LiNbCl<sub>3</sub> (P6<sub>3</sub>/mmc) by r²SCAN -> volume 28.2 Å³ per atom
antiperovskite MgCNi<sub>3</sub> by LDA -> volume 10.4 Å³ per atom